Simulation summary

| Formula | Symmetry | Method | Net magnetic moment [μB/atom] |
|---|---|---|---|
| Au2GdLa | Fm-3m, #225 | r2SCAN | 0.0 |
| chalcopyrite P2SiZn | I-42d, #122 | r2SCAN+rVV10 | 0.0 |
| CuAu-I ordered In0.5Ga0.5As | P-4m2, #115 | r2SCAN | 0.0 |
| USiSe | I4/mmm | PBE | 0.0 |